Computed values

| formula | space group | method | C11 [GPa] | C12 [GPa] | C13 [GPa] | C33 [GPa] | C44 [GPa] |
|---|---|---|---|---|---|---|---|
| Mn2Pt3Al | P4mm | PET-OMat-S (machine-learned potential) | 123.7 | 154.2 | 111.2 | 246.7 | 63.93 |